At the HISS level, As on Ga's site with added H near the interface of Al2O3 on As-terminated In0.5Ga0.5As(001) (in the In0.5Ga0.5As, 5.5 Å away from interface 1 with Al2O3, top (001) face, arsenic termination) (remark: one site in one model; one charge is only metastable; the passivant doesn't stay bonded at the defect; the same calculation in HSE06 missed its lab check) shows a (+1/0) charge transition level above the VBM of In0.5Ga0.5As of 0.87 eV.